With GGA-PBEsol, we obtain for TaSnSe$_{2}$ (P-6m2) (uniaxial strain ∥ [1-100]: -2.25%, transverse dimensions constant) an average DOS within approximately ±0.2 eV of the Fermi level of 0.386 states/eV per atom, a Fermi velocity averaged over the Fermi surface of 5.156 10⁵ m/s, an elastic strain energy of 5.274 meV/atom and a uniaxial stress σ (positive in tension) of -3.380 GPa.